Calculated properties

Compound & Space group & Method & Result \\
\hline
ZrGeAs & Pnma & DFT-r2SCAN & imaginary part of the interband dielectric function at 3 eV 23; imaginary part of the interband dielectric function at 5 eV 16 \\
La3Mg7In2 & R-3m & DFT-r2SCAN & imaginary part of the interband dielectric function at 0.5 eV 78; imaginary part of the interband dielectric function at 0.75 eV 47; imaginary part of the interband dielectric function at 1 eV 42; imaginary part of the interband dielectric function at 1.25 eV 37; imaginary part of the interband dielectric function at 1.5 eV 32; imaginary part of the interband dielectric function at 2 eV 18 \\
Ca$_3$Cu$_8$Ga & R3m & DFT-r2SCAN & imaginary part of the interband dielectric function at 0.5 eV 117; imaginary part of the interband dielectric function at 0.75 eV 89; imaginary part of the interband dielectric function at 1 eV 47; imaginary part of the interband dielectric function at 1.25 eV 29; imaginary part of the interband dielectric function at 1.5 eV 17; imaginary part of the interband dielectric function at 2 eV 14 \\
LaHfTaIr2 & I-4m2 & DFT-r2SCAN & imaginary part of the interband dielectric function at 3 eV 11; imaginary part of the interband dielectric function at 5 eV 11 \\